crystal	system	method	remark	initial-state Ga 1s core-level shift (CLS) from the mean Ga binding energy in the defect-free film [eV]	change in the atom's initial-state Ga 1s binding energy on introducing the defect [eV]
InGaZnO4 in the amorphous phase	Ga atom (bonded to 4 O; 3.37 Å from the defect) at an O vacancy holding one H (charge +1; as H on metal; the missing O was bonded to 1 In, 2 Ga and 1 Zn; nearest metals Zn at 2.0 Å, Ga at 2.2 Å, In at 2.3 Å, Zn at 3.3 Å and Ga at 3.4 Å)	DFT (r2SCAN)	not checked against measurements; a learned potential made the glass; includes a lasting rearrangement of the glass; without the cell's charged background, about 0.2 eV higher per unit of positive charge; with the core hole its sign may differ	0.63	-0.01